Computed values

Crystal & Space group & System & lab value & Method & Result \\
\hline
AlRhO4H2 & Pmc21 & - & - & a learned potential, on a structure that the potential relaxed and DFT didn't & MLIP-relaxed volume (no DFT relaxation) 8.64 Å³/atom; energy of formation ΔE$_f$ from a machine-learned interatomic potential at the geometry optimized with that potential rather than DFT -1.761 eV atom⁻¹; machine-learned force field energy above the hull of competing phases (MLFF-optimised geometry, not optimised by DFT) 74 meV per atom \\
GaFeBaSe$_4$ & P1, #1 & - & - & r2SCAN+rVV10 & formation enthalpy -1.12 eV atom⁻¹ \\
ScF$_3$ & P6$_3$/mmc, #194 & nonmagnetic calculation & ScF3 (Pm-3m): density 2.5 g/cm³, cohesive energy 5.86 eV per atom (heats of formation) & r2SCAN+rVV10 & density ρ 2.79 g/cm3; atomisation energy per atom 5.70 eV atom⁻¹ \\
AlFeTl$_2$O$_4$ & I$\bar{4}$, #82 & - & - & r2SCAN+rVV10 & calculated band gap 2.32 eV \\
ZnNi$_9$Nb$_2$ & P$\bar{3}$m1, #164 & - & - & PBEsol & volume per atom 11.6 Å³/atom \\
Rb$_2$SnC$_2$O$_6$ & R$\bar{3}$m, #166 & - & - & G0W0@r2SCAN & calculated E$_g$,dir − E$_g$ (G0W0, no excitonic effects) 0.24 eV \\
MgCe$_2$Ge$_2$ & P4/mbm, #127 & - & - & r2SCAN & density ρ 6.00 g/cm3; E$_{hull}$ (compound itself excluded from the hull) -27 meV per atom; atomisation energy per atom 4.27 eV atom⁻¹; DOS at E$_F$ 0.48 per eV per atom \\
MgCs$_6$P$_2$Te & R$\bar{3}$m, #166 & - & - & PBE & net magnetic moment μ 0.00 μB/atom \\
V2OsB2 & P4/mbm & - & - & r2SCAN & formation enthalpy -0.68 eV atom⁻¹ \\
Y3AgRh2Te4 & I-42d & - & - & r2SCAN+rVV10 & formation enthalpy -1.11 eV atom⁻¹ \\
HgY$_2$F$_7$ & C2/m, #12 & - & - & PBE & volume per atom 14.8 Å³/atom \\
AlZn$_2$AgTe$_4$ & I$\bar{4}$2m, #121 & - & - & r2SCAN & shear modulus G 21 GPa; elastic modulus (E) 56 GPa \\